DFT results

Compound; Case; Theory; Remark; Trap energy above the o-Hf0.5Zr0.5O2 valence band maximum, +2/0 transition [eV]
interface-adjacent O vacancy for o-Hf0.5Zr0.5O2(100) on a-SiO2; 5.8 Å into the amorphous SiO2 from interface 2, at a site bonded to 2 Si; TASK; "one site in one model; the same calculation in HSE06 missed its lab check"; 0.60